DFT results

## cesium silver osmium oxide (CsAgOsO4) in I-4, in the unit cell of CsNaOsO4
r2SCAN+D3(BJ) results
lowest optical phonon at the zone centre (negative if imaginary): 50.33 cm⁻¹